optB86b-vdW on r2SCAN geometries predicts that dissolved Sn in Mo3Al (Pm-3n) (rich limits set by the pure elements or spontaneous vacancies, ignoring other compounds) (remark: the same calculation in r2SCAN missed its lab check; this route is in doubt) has a Mo-rich equilibrium activation enthalpy of diffusion via V_Mo, with its most stable site as the zero of energy of 7.52 eV and an equilibrium activation energy for diffusion by the Mo vacancy mechanism, relative to its most stable site (Al-rich limit) of 6.00 eV.
r2SCAN predicts that Y solute in molybdenum phosphide (MoP) (P-6m2) (Δμ_i ≤ 0 and vacancy E_f ≥ 0 as the only bounds on the rich limits, no limits from other compounds) (remark: this method missed its lab check; this route is in doubt) has a Mo-rich equilibrium activation enthalpy of diffusion via V_Mo, with its most stable site as the zero of energy of 6.10 eV and an equilibrium activation energy for diffusion by the Mo vacancy mechanism, relative to its most stable site (P-rich limit) of 4.69 eV.
optB86b-vdW on r2SCAN geometries gives dissolved Fe in MoN (Pnma) (rich limits set by the pure elements or spontaneous vacancies, ignoring other compounds) (remark: the same calculation in r2SCAN missed its lab check; the perfect host can distort, which makes this less sure; this route is in doubt) a Mo-rich equilibrium activation enthalpy of diffusion via V_Mo, with its most stable site as the zero of energy of 3.42 eV and an equilibrium activation energy for diffusion by the Mo vacancy mechanism, relative to its most stable site (N-rich limit) of 2.34 eV.
optB86b-vdW on r2SCAN geometries gives dissolved Cr in MoSi2 (I4/mmm) (rich limits set by the pure elements or spontaneous vacancies, ignoring other compounds) (remark: the same calculation in r2SCAN missed its lab check; may not be converged with the cell's size; this route is in doubt) a Mo-rich equilibrium activation enthalpy of diffusion via V_Mo, with its most stable site as the zero of energy of 9.52 eV and an equilibrium activation energy for diffusion by the Mo vacancy mechanism, relative to its most stable site (Si-rich limit) of 8.15 eV.
optB86b-vdW on r2SCAN geometries gives Ga solute in molybdenum monocarbide (MoC) (P-6m2) (Δμ_i ≤ 0 and vacancy E_f ≥ 0 as the only bounds on the rich limits, no limits from other compounds) (remark: the same calculation in r2SCAN missed its lab check; this route is in doubt) a Mo-rich equilibrium activation enthalpy of diffusion via V_Mo, with its most stable site as the zero of energy of 8.40 eV and an equilibrium activation energy for diffusion by the Mo vacancy mechanism, relative to its most stable site (C-rich limit) of 7.95 eV.
RPBE on r2SCAN geometries gives Mg solute in dimolybdenum carbide (Mo2C) (Pbcn) (Δμ_i ≤ 0 and vacancy E_f ≥ 0 as the only bounds on the rich limits, no limits from other compounds) (remark: the same calculation in r2SCAN missed its lab check) a Mo-rich equilibrium activation enthalpy of diffusion via V_Mo, with its most stable site as the zero of energy of 5.03 eV and an equilibrium activation energy for diffusion by the Mo vacancy mechanism, relative to its most stable site (C-rich limit) of 4.76 eV.